Calculated properties

compound & space group & system & method & remark & result \\
\hline
TiFe2In & P4/mmm & - & rVV10 & - & V/N 14 Å³ per atom \\
In$_{2}$AlGaS$_{4}$ & C2 & C2 ordered phase, 33% dissimilar pairs & PET-OMAD-S (machine-learned potential) & - & ΔE$_{f}$ -0.7 eV/atom \\
TiGe$_{2}$ & I4/mmm & - & r2SCAN & - & ΔE$_{f}$ -0.2 eV/atom \\
Ba$_{2}$IrPtSe$_{6}$ & Fm$\bar{3}$m & - & r2SCAN & - & theoretical density 7.328 g/cm^3; avg. NN distance r$_{NN}$ 2.727 angstrom; unit-cell parameter a 10.10 angstrom; average distance from the Se site to its 2 nearest neighbors 2.524 angstrom \\
Ag$_{5}$PdSn$_{2}$ & R3m & - & r2SCAN & - & DOS within ~0.2 eV of E$_{F}$ 0.278 states/eV per atom \\
Pb$_{3}$ZrTi$_{2}$O$_{9}$ & Pm & +2.4% uniaxial strain parallel to [001] & r2SCAN & - & V/N 13 Å³ per atom \\
Hf$_{2}$FeCd & P4/mmm & - & PBEsol & - & theoretical density 12.33 g/cm^3 \\
SrNiPtSn2 & P4/nmm & - & PET-OMat-S (machine-learned potential) & without LO-TO splitting & highest optical phonon frequency at Γ 202 1/cm \\
UNi$_{5}$Si$_{3}$ & P4/mmm & - & PET-OMat-S (machine-learned potential) & - & Voigt–Reuss–Hill shear modulus 66.45 GPa; E$_{Hill}$ 176.1 GPa; C$_{11}$ 270.7 GPa; C$_{12}$ 70.50 GPa; C$_{13}$ 152.3 GPa; C$_{33}$ 227.2 GPa \\
InPTe & C2/m & - & HSE06+D3(BJ) & - & calculated band gap E$_{g}$ 0.0 eV \\
CoZn & Pmmn & fixed PdZn cell & vdW-DF-cx & - & magnetization M 0.7 μB per atom \\
HfZrSTeSe$_{2}$ & Pm & (100) plane strained biaxially by -2.25%, remaining dimensions unchanged & SCAN+rVV10 & - & calculated band gap E$_{g}$ 0.0 eV \\